DFT results

formula  symmetry  theory  avg. distance from Nb to its 6 NNs [Å]
ZrTaNbMoS8  Pmm2  r2SCAN+D3(BJ)  2.474
Ta3NbS10  P1  DFT (r2SCAN)  2.509